DFT results

PBEsol run on H-saturated Si(100)-2×1 (two H per dimer, one on each Si), band of the antisymmetric C-H stretch of CH3 bonded to C (6 modes per cell) at the reacting site after the step Si-H* + Hf(NEtMe)4 → Si-Hf(NEtMe)3* + HNEtMe, 1.2 nm² cell (remark: the product may have lower forms) finished: mean bond length ⟨r⟩ of the stretching bonds = 1.103 Å
HSE06 on r2SCAN geometries run on substitutional Ge_(1−x)As_x (Fd-3m, x = 3.12%, [As] = 1.4×10²¹ cm⁻³), periodic array of neutral dopants, at the undoped r2SCAN lattice, no spin-orbit coupling, conduction band edge taken at L (remark: not checked against measurements) finished: E(lowest split CBM level, doped) − E_CBM(undoped) = -0.417 eV, spectral weight of the lowest level of the split conduction band edge = 23 %, ΔE_C on doping, 2nd-lowest sublevel of the split edge = -0.058 eV, spectral weight (split conduction band edge, 2nd-lowest level) = 74 %
r2SCAN ΔSCF on r2SCAN+rVV10 geometries run on amorphous Al2O3 surface with OH at an areal density of 7.2 nm⁻², surface Al atom (bonded to 5 O, and to O of the adsorbate; 1.9 Å below the adsorbate-free surface's top heavy atom) beside intact adsorbed SiMe3(OMe), coverage 0.90 per nm² (remark: its lab check passed, but had no case like this; one small patch, and a learned potential made the glass; the surface is metastable, as it has a lower form) finished: Al 2p3/2 core-level shift with respect to the substrate line = 0.74 eV, Al 2p3/2 core-level shift excluding final-state screening, relative to the same line of the substrate = 0.64 eV, final-state contribution to the Al 2p3/2 core-level shift relative to the substrate peak = 0.10 eV
ωB97M-V//ωB97X-D3(BJ) run on gaseous CCl3O⁺, in loosely held pieces, cation of: trichloromethoxy radical finished: lowest-energy spin multiplicity = 1
LAK on r2SCAN geometries run on a-InGaZnO (In:Ga:Zn = 3:1:2), O atom (bonded to 1 Ga and 3 Zn at 1.97 to 2.04 Å), defect-free, quenched sample 2 (remark: such values missed their lab check; a learned potential made the glass) finished: oxygen-17 quadrupolar coupling C_Q = -2.02 MHz
harmonic transition-state theory on RPBE//rev-vdW-DF2 run on splitting of an adsorbed SiHSiH molecule into 2 SiH adspecies on Ru(10-15) (remark: an adsorbate has partly split) finished: lg(k_fwd/s⁻¹) at 200 °C = 3.9, lg(k_fwd/s⁻¹) at 300 °C = 5.5, lg(k_fwd/s⁻¹) at 400 °C = 6.6
r2SCAN run on copper (Cu), defect pair of vanadium at a substitutional site and a Cu vacancy, in the lowest form on its migration path (remark: the same calculation in PBEsol missed its lab check) finished: lowest eigenvalue of the elastic dipole tensor (positive for lattice expansion) = -0.3 eV, intermediate eigenvalue of the elastic dipole tensor (positive for lattice expansion) = -0.3 eV, maximum eigenvalue of the elastic dipole tensor P_ij (positive = expansive) = 0.2 eV
HSE06 run on wurtzite GaN with Ca on 25% of the cation sites and Ge on 25% of the cation sites, stress-free, one quasi-random Ga24Ca12Ge12N48 cell (remark: not checked against measurements) finished: a-axis lattice parameter = 3.329 Å, unit-cell dimension along the c axis = 5.285 Å
r2SCAN on HSE06 geometries run on bixbyite In2O3 (space group Ia-3), Cu on In's site, charge -1, spin 1/2, on the In site with 6 O at a mean 2.19 Å, about C2 symmetry, nucleus: In with 6 O at 2.15 to 2.23 Å, 3.29 Å from the atom with the most spin, mean of 2 alike finished: quadrupolar coupling constant C_Q of ¹¹⁵In = 92.2 MHz, integrated spin magnetization in the atom's Voronoi volume = -0.001 electrons
harmonic transition-state theory on optB88-vdW//rev-vdW-DF2 run on reaction cyclo[CCCHCHCH]* → CCHCHCHC* on Si/Ti-terminated C54-TiSi2(131) (axes a < b < c) (remark: the same calculation in rev-vdW-DF2 missed its lab check on barriers) finished: lg(k_fwd/s⁻¹) at 200 °C = -2.5, lg(k_fwd/s⁻¹) at 300 °C = 0.3, lg(k_fwd/s⁻¹) at 400 °C = 2.3, log10(k_rev/s⁻¹) at 300 °C = 3.5
HISS run on gallium nitride (GaN), W-for-Ga substitution, net spin 0 μB at charge +3 and 1 μB at charge +2 (remark: such values missed their lab check) finished: emission bandwidth at 0 K for electron capture by a center of charge +3 = 0.46 eV, 0 K emission peak width (FWHM) for capture of a VBM hole by the +2 charge state = 0.48 eV
PBEsol ΔSCF on r2SCAN geometries run on stack of HfO2 (monoclinic, (010) orientation) between TiN(001) electrodes with its oxygen content raised by 3.7 atoms/nm², Hf atom (bonded to 5 O at 1.94 to 2.14 Å; 2.0 Å from the defect's centre; 3.2 Å into the monoclinic HfO2(010) from the electrode's outer plane) at an O vacancy (2.0 Å into the monoclinic HfO2(010) from the electrode's outer plane) in a stack (remark: atoms' shifts narrowly missed their lab check; one small model of the interface; includes a wider rearrangement of the stack; atoms move off their sites; the defect has rebonded away from its first site; the oxide's binding energies are probably too high) finished: ΔE_B(Hf 4f) relative to HfF4 vapor (solid referred to the Fermi level, vapor to the vacuum level) = -8.59 eV
transition-state theory with Eckart tunneling on PBE0-D3(BJ)//ωB97X-D3(BJ) run on bimolecular gas-phase abstraction step SiH3 + AlCl3 → SiH3Cl + AlCl2 finished: common logarithm of the high-pressure limiting rate coefficient in cm³ molecule⁻¹ s⁻¹ at 100 °C = -14.7, common logarithm of the high-pressure limiting rate coefficient in cm³ molecule⁻¹ s⁻¹ at 200 °C = -14.4, common logarithm of the high-pressure limiting rate coefficient in cm³ molecule⁻¹ s⁻¹ at 300 °C = -14.2, common logarithm of the high-pressure limiting rate coefficient in cm³ molecule⁻¹ s⁻¹ at 400 °C = -14.1
HSE06-D3(BJ) on r2SCAN+rVV10 geometries run on bilayer of WSSe (S-W-Se from the bottom) on MoSe2 sliding from AbA BcB to AbA CaC stacking, sites lettered from the bottom, anions in capitals, strained to a common lattice (remark: not checked against measurements) finished: shift in the vacuum electrostatic potential step, Δ(V_above − V_below) = 104.3 mV, switchable 2D polarization (half the absolute change in out-of-plane dipole moment per unit area) = 0.462 pC/m
PBEsol on HSE06 geometries run on monoclinic hafnium oxide, N–H complex (N_O–H_i), charge -1, spin 1/2, on the O site with 3 Hf at a mean 2.08 Å, about C1 symmetry, nucleus: Hf with 6 O at 2.11 to 2.25 Å, 1 N at 2.15 Å and 1 H at 2.39 Å, with the most spin (remark: hardly checked against measurements for such a metal; this charge is never the stable one; the orbital term is left out, and may be large; the isotropic part lacks core polarization) finished: isotropic component of the ¹⁷⁷Hf hyperfine tensor = -4.96 MHz, dipolar ¹⁷⁷Hf hyperfine coupling constant T (A∥ = a_iso + 2T) = 5.23 MHz
r2SCAN run on amorphous In-Zn oxide (In:Zn = 1:5), O atom (bonded to 1 In and 3 Zn; 3.60 Å from the defect) at an O vacancy holding one H (charge -1; as H on metal; the missing O was bonded to 1 In and 3 Zn; nearest metals Zn at 1.8 Å, Zn at 2.2 Å, In at 2.3 Å, Zn at 2.5 Å and Zn at 3.1 Å) (remark: not checked against measurements; a learned potential made the glass; it may ionize in a larger cell; metals trap two of the electrons, and in HSE06 such forms are almost never as stable as charge +1; without the cell's charged background, about 0.2 eV higher per unit of positive charge; with the core hole its sign may differ) finished: initial-state O 1s core-level shift (CLS) from the mean O binding energy in the defect-free film = 0.40 eV, O 1s binding energy shift without final-state effects, relative to the same atom in the absence of the defect = -0.10 eV
r2SCAN+rVV10 run on initially clean α-MoO3(010) surface with 5.4 O atoms per nm² each replaced by 2 F, reaction O(surface) + 2 HF(g) → 2 F(surface) + H2O(g), 1.29 nm² cell (remark: not checked against measurements; a rebuilt layer, which a real surface needn't reach; the slab may be too thin) finished: average ΔE of reaction over the coverage range from zero to the present coverage = -0.47 eV, avg. reaction energy, initial coverage 3.1 nm⁻², final coverage as stated = -0.55 eV
transition-state theory with Eckart tunneling on PBE0-D3(BJ)//ωB97X-D3(BJ) run on the gas-phase abstraction Ti(N(CH3)2)4 + H → Ti(CH3NCH2)(N(CH3)2)3 + H2 (remark: not checked against measurements) finished: common logarithm of the high-pressure limiting rate coefficient in cm³ molecule⁻¹ s⁻¹ at 100 °C = -10.2, common logarithm of the high-pressure limiting rate coefficient in cm³ molecule⁻¹ s⁻¹ at 200 °C = -10.2, common logarithm of the high-pressure limiting rate coefficient in cm³ molecule⁻¹ s⁻¹ at 300 °C = -10.1, common logarithm of the high-pressure limiting rate coefficient in cm³ molecule⁻¹ s⁻¹ at 400 °C = -10.1
RPBE//rev-vdW-DF2 run on orthorhombic hafnium monosilicide (HfSi) (space group Pnma), (111) facet, outer planes as cut: Hf/Hf/Si/Hf at depths of 0.0/0.3/0.6/0.7 Å, axes: 6.9 × 3.8 × 5.2 Å (remark: not checked against measurements) finished: specific surface energy (at mid-range chemical potentials) = 2.35 J m⁻²
harmonic transition-state theory on r2SCAN+rVV10//rev-vdW-DF2 run on reaction Sc(Cp)* → Sc(cyclo[CCHCHCHCH])* + H* on Sc/Si-terminated ScSi(010) (axes c < a < b) (remark: the same calculation in rev-vdW-DF2 missed its lab check on barriers; the program warned about an electronic state) finished: lg(k_fwd/s⁻¹) at 200 °C = 4.6, lg(k_fwd/s⁻¹) at 300 °C = 6.1, lg(k_fwd/s⁻¹) at 400 °C = 7.1, base-10 logarithm of the per-site reverse rate constant in s⁻¹ at 300 °C and unit coverages = 3.7
ωB97X-D3(BJ) run on gaseous CF2Cl, name: chlorodifluoromethyl radical finished: Hirshfeld charge of the carbon atom = 0.12 e, Hirshfeld partial charge on each fluorine atom = -0.06 e, Hirshfeld charge of the chlorine atom = 0.00 e, Hirshfeld N_α − N_β for the C atom = 0.64, Hirshfeld spin population per F atom = 0.10, Hirshfeld N_α − N_β for the Cl atom = 0.15
HSE06 on r2SCAN geometries run on InGaZnO4 with an amorphous structure, O atom (bonded to 1 In, 1 Ga and 1 Zn; 3.09 Å from the defect) at interstitial H (charge +1; as a hydroxyl; nearest metals Zn at 2.3 Å, In at 2.5 Å, In at 2.6 Å, Ga at 2.8 Å and Zn at 3.0 Å) (remark: such values missed their lab check; a learned potential made the glass) finished: oxygen-17 quadrupolar coupling C_Q = 5.51 MHz
HSE06 on r2SCAN+rVV10 geometries run on antipolar orthorhombic (Pbca) Hf0.5Zr0.5O2 with Al on 3.12% of the cation sites, Ga on 3.12% of the cation sites and compensating vacancies on 1.56% of the O sites, stress-free, one quasi-random Hf15Zr15AlGaO63 cell (remark: not checked against measurements) finished: shift of the highest occupied level from its position in the polar Pca2_1 phase, using anion alignment = 0.02 eV, CBO with respect to the polar Pca21 phase, aligned at the anions = 0.17 eV
LC-ωPBE-D3(BJ)/SMD//B3LYP-D4 run on the aqueous cleavage of the Si-N bond of Si(OH)3-N(SiH3)2 (a cluster model of silicon nitride) by NH2O⁻, 3 further explicit waters, etchant at 1 mol/L, associative path (remark: this method missed its lab check) finished: reactant-complex free energy at 25 °C, referenced to the free reactants = -28.2 kJ mol⁻¹, Gibbs free energy of the first transition state (Si-O bond formation) relative to the separated reactants at 25 °C = 19.0 kJ mol⁻¹, Gibbs free energy of the intermediate (adduct) relative to the separated reactants at 25 °C = -5.6 kJ mol⁻¹, ΔG of TS2 vs. separated reactants (Si–N cleavage, 25 °C) = 51.9 kJ mol⁻¹, relative Gibbs energy of the post-reaction complex (25 °C, separated reactants as zero) = -32.0 kJ mol⁻¹